Simulation summary

SiC in P6$_3$mc, hexagonal, wurtzite, uniaxial tension along [0001], all other stress components relaxed by r2SCAN => stiffness of the softest long-wavelength acoustic wave (at 12.5% tensile strain) 108.5 GPa
TiSi2 in P6222, C40 structure, in tension along [2-1-10], other stresses relaxed by r2SCAN => stiffness of the softest long-wavelength acoustic wave (at 12.5% tensile strain) 39.7 GPa
HfSi$_2$ in Cmcm, orthorhombic, C49-type, c < a < b, uniaxial tensile stress along [100], other stress components zero by r2SCAN => stiffness of the softest long-wavelength acoustic wave (at 7.5% tensile strain) 62.4 GPa, stiffness of the softest long-wavelength acoustic wave (at 10% tensile strain) 27.3 GPa
NiAl$_3$ in Pnma, orthorhombic, Fe3C type, c < a < b setting, pulled along [010] with all other stress components zero by r2SCAN (remark: past the first instability in r2SCAN) => stiffness of the softest long-wavelength acoustic wave (at 12.5% tensile strain) -6.3 GPa
InSb in F-43m, in shear on (111) along [-1-12], other stresses relaxed by r2SCAN => stiffness of the softest long-wavelength acoustic wave (at 28% shear strain) 1.6 GPa
LiF in Fm-3m, in tension along [100], other stresses relaxed by r2SCAN => stiffness of the softest long-wavelength acoustic wave (at 5% tensile strain) 33.6 GPa, stiffness of the softest long-wavelength acoustic wave (at 7.5% tensile strain) 27.1 GPa
RuSi in Pm$\bar{3}$m, cubic, constant hydrostatic P = 4 GPa, tension ∥ [111], other σ$_{ij}$ relaxed, σ and ε referenced to the state under P alone by r2SCAN => stiffness of the softest long-wavelength acoustic wave (at 5% tensile strain) 85.8 GPa, stiffness of the softest long-wavelength acoustic wave (at 7.5% tensile strain) 77.7 GPa
MoP in P$\bar{6}$m2, hexagonal, WC structure, under uniaxial tensile stress along [0001] by r2SCAN => stiffness of the softest long-wavelength acoustic wave (at 12.5% tensile strain) 55.6 GPa, stiffness of the softest long-wavelength acoustic wave (at 15% tensile strain) 51.4 GPa
CdSe in F$\bar{4}$3m, cubic, under (111)[1$\bar{1}$0] shear, all other stress components relaxed by r2SCAN => stiffness of the softest long-wavelength acoustic wave (at 31.5% shear strain) 1.4 GPa